Simulation summary

| formula | symmetry | case | theory | remark | result |
|---|---|---|---|---|---|
| Pt-Pd-Bi compound PtPd3Bi8 | #148 | neutral bismuth self-interstitial (Bi_i), 24-atom cell, from the pure elements | PET-OMat-S (machine-learned potential) | doubtful: the cells may differ in a second way, such as a distortion that only some of them made, so their differences needn't come from the stated change | formation enthalpy 1.43 eV |
| Zr3RuO | - | (110) film, about 9 Å thick (on the ordered crystal's own axes) | DFT (r2SCAN) | - | E_vac − EF 3.33 eV |
| NbWPtAl3 | R3m | - | DFT (PBEsol) | - | volume per atom 15.0 Å3/atom |
| InAl5As6 (indium aluminum arsenide) | #115 | carbon atom occupying an arsenic lattice site (C_As) (site 2 of 3), 1 in 12 | hybrid DFT (HSE06) | doubtful: the moment doesn't fit the electron count, so bands are partly filled on this k-mesh | calculated largest eigenvalue gap in the neighborhood of the Fermi level 1.452 eV; calculated energy gap between occupied and unoccupied states 0.000 eV; total spin moment per cell 0.750 μB; maximum spin magnetic moment on a single atom 0.181 μB |
| Ti-V-Al compound TiVAl2 | #123 | (110) surface plane, 9.6 Å film | WC | doubtful: it includes the strain energy of another functional's geometry | surface formation energy 1.87 J/m2 |
| Al-Pt-Pd compound AlPt13Pd2 | #123 | far pair | DFT (r2SCAN) | - | d_min(Al–Al) 5.546 Å |
| Y2LuScS6 (yttrium lutetium scandium sulfide) | #12 | - | DFT (r2SCAN) | - | density ρ 4.557 g/cm3; mean NN distance 2.619 Å; length of lattice vector a 12.23 Å; b-axis length 3.739 Å; c-axis length 9.415 Å; conventional unit cell angle β 92.78 degrees |
| AlB2P2As | #119 | (100) surface plane, 6.9 Å film | hybrid DFT (HSE06) | - | electron affinity 4.85 eV |
| Nb2WMo8 | C2/m | - | DFT (PBEsol) | - | density of states N(E) averaged over approximately EF ± 0.4 eV 0.537 states/eV per atom; GH 118.3 GPa; E_VRH 309.0 GPa; ν (Hill average) 0.305; polycrystalline longitudinal sound velocity 6.217 km/s; vt (polycrystal) 3.291 km/s |
| Cr2As (chromium arsenide) | #129 | (001) surface plane, 12.4 Å film | DFT (PBEsol) | - | mean NN distance 2.447 Å; z_max − z_min of the slab's atomic positions 10.08 Å; minimum interatomic distance 2.392 Å |
| Rh2Sn | Pnma | (110) surface, 6.7 Å film | hybrid DFT (HSE06) | - | calculated energy gap 0.00 eV |
| TaWSe3Te | #44 | neutral selenium vacancy defect (v_Se) (site 2 of 3), 24-atom cell | hybrid DFT (HSE06) | - | density of states N(E) averaged over approximately EF ± 0.4 eV 0.349 states/eV per atom |
| Mo4S5Se3 | P3m1 | - | GFN1-xTB (tight binding) | doubtful: it relaxed to a cell whose proportions differ from the given one's by over 8% | calculated energy gap between occupied and unoccupied states 0.025 eV |
| Sc-Zr-Pd compound Sc4ZrPd5 | #123 | (110) surface plane, 4.6 Å film | hybrid DFT (HSE06) | doubtful: it includes the strain energy of another functional's geometry | surface formation energy 1.21 J/m2 |
| pseudobrookite Sc2TiO5 | - | (001) surface plane, 5.0 Å film | r2SCAN+D3(BJ) | - | electron affinity 1.55 eV |
| Ti-Ir-Co compound Ti6IrCo | #139 | (100) surface plane, 10.6 Å film | DFT (r2SCAN) | doubtful | mean NN distance 2.615 Å; z_max − z_min of the slab's atomic positions 8.559 Å; minimum interatomic distance 2.494 Å |